Crystal  Symmetry  Method  Result
MoSb2O8  P2/c  r2SCAN  volume 15.2 A^3/atom
CuPd$_6$PtS$_8$  P$\bar{4}$  r2SCAN  E$_f$ -0.43 eV/atom
Y$_6$CdTcSi$_8$O$_{28}$  P1  r2SCAN  elastic shear modulus 61 GPa; Young's modulus of elasticity 155 GPa
Ba$_3$Th$_3$Ni$_2$Zn$_4$Si$_6$  C2/m  r2SCAN  volume 23.2 A^3/atom